Simulation summary

| formula | space group | system | theory | net spin moment of the cell [μB] | largest spin moment on one atom [μB] |
|---|---|---|---|---|---|
| dicopper oxide | Pn-3m, No. 224 | Mn_Cu defect, substituted fraction x = 1/16 | GGA-PBEsol | 4.031 | 3.182 |